| crystal | space group | case | functional | remark | result | measured |
|---|---|---|---|---|---|---|
| monoclinic ZrO₂ | P2₁/c, monoclinic | (010) slab, 7.9 Å thick | rigid-ion Morse (force field) | - | surface energy 3.82 J/m2 | ZrO2 (monoclinic, P21/c): mean surface energy 3.4 J/m² (surface enthalpy, anhydrous surface, averaged over facets, calorimetry on nanoparticles) |
| Sn2PtS3Se3 | Cm | sheet, 2 layers | optB86b-vdW | doubtful | electron affinity 4.95 eV | - |
| tetragonal Ta₂Nb₃CN₄ | I4/mmm, tetragonal | (110) slab, 6.6 Å thick | GGA-PBEsol | - | work function 3.27 eV | - |
| monoclinic Ga₂AlBP₄ | Pm, monoclinic | - | PET-MAD-S 1.6 (machine-learned potential) | - | bulk modulus 93 GPa | - |
| rock-salt KF | - | (110) slab, 7.5 Å thick | PBE+D3(BJ) | doubtful: it includes the strain energy of another functional's geometry | surface energy 0.56 J/m2 | - |
| rhombohedral KRbSn₂O₃ | R3̄m, rhombohedral | - | GGA-PBE | - | elastic Debye temperature 246.9 K | - |
| tetragonal CaMn₂Ge₂ | I4/mmm, tetragonal | (100) slab, 3.9 Å thick | GGA-PBEsol | - | density of states within about 0.2 eV of the Fermi level 0.753 states/eV per atom; spin polarisation near the Fermi level -10.19 %; largest spin moment on one atom 2.940 μB | - |
| orthorhombic ordered Zr₀.₅Ti₀.₅O₂ | Pmma, orthorhombic | V_Ti[0] defect, supercell of 48 atoms | r2SCAN+D3(BJ) | - | net spin moment of the cell 4 μB; largest spin moment on one atom 0.825 μB | - |